Within a learned potential, amorphous Si72Al20Y8 oxide is found to have a ρ_mass of 2.494 g/cc, an atomic density (N) of 68.75 atoms/nm³ and an average cation coordination number of 4.209.